First-principles data

ordered Mg$_{0.75}$Zn$_{0.25}$Se in No. 8 was studied in HSE06, where its mean interatomic distance between magnesium and its 4 nearest neighbouring atoms equals 2.569 angstrom. Mg$_2$ZnO$_3$ in No. 36 was studied in r²SCAN, where its mean interatomic distance between magnesium and its 4 nearest neighbouring atoms equals 1.967 angstrom. MgZnSi$_2$P$_4$ in No. 8 was studied in HSE06, where its mean interatomic distance between magnesium and its 4 nearest neighbouring atoms equals 2.484 angstrom and its mean interatomic distance between zinc and its 4 nearest neighbouring atoms equals 2.402 angstrom. Within r²SCAN, MgZn$_2$Cd$_3$Se$_3$Te$_3$ in No. 8 is found to have a mean interatomic distance between magnesium and its 4 nearest neighbouring atoms of 2.705 angstrom and a mean interatomic distance between zinc and its 4 nearest neighbouring atoms of 2.582 angstrom. Hg$_3$MgZn$_3$Se$_7$ in No. 1 was studied in HSE06, where its mean interatomic distance between magnesium and its 4 nearest neighbouring atoms equals 2.576 angstrom. Within PBEsol, Cd$_2$MgZn$_3$Te$_6$ in No. 1 is found to have a mean interatomic distance between magnesium and its 4 nearest neighbouring atoms of 2.767 angstrom. Within r²SCAN, MgZn$_4$S$_4$Te in No. 1 is found to have a mean interatomic distance between magnesium and its 4 nearest neighbouring atoms of 2.519 angstrom. Within r²SCAN, MgZn₂SSeTe in P1, No. 1 is found to have a mean interatomic distance between magnesium and its 4 nearest neighbouring atoms of 2.606 angstrom.